DFT results

compound  symmetry  method  result
CaCuMg₆O₈  P4/mmm, no. 123  r²SCAN+U  formation energy -2.71 eV/atom
NbPd₁₂Cu₃  P4/mmm, no. 123  DFT-r2SCAN  nearest neighbours (Pd–Cu) 2.70 Å; nearest neighbours (Pd–Pd) 2.70 Å; nearest neighbours (Nb–Pd) 2.74 Å
CuZn2  Pnma  DFT-r2SCAN  volume 12.9 Å³/atom
Ca2NiRhSi2  P-4m2  DFT-r2SCAN  field gradient Vzz (Ca) 0.23 ×10²¹ V/m²; field gradient's asymmetry (Ca) 0.03; quadrupole coupling size (Ca) 0.223 MHz; highest NQR line (Ca) 0.048 MHz; field gradient Vzz (Ni) -2.38 ×10²¹ V/m²; field gradient's asymmetry (Ni) 0.00
KRaBiTeO6  P4/nmm  DFT-r2SCAN  electron effective mass 0.34 m_e
Sc₂NiIr  P4/mmm, no. 123  DFT-r2SCAN  nearest neighbours (Sc–Ir) 2.76 Å; nearest neighbours (Sc–Ni) 2.76 Å
Ca₄IrBi  C2/c, no. 15  DFT-r2SCAN  resistivity times mean free path along worst axis 71.5 ×10⁻¹⁶ Ω m²
CoPTe  Pca21  DFT-r2SCAN  field gradient Vzz (Te) 19.4 ×10²¹ V/m²; field gradient's asymmetry (Te) 0.09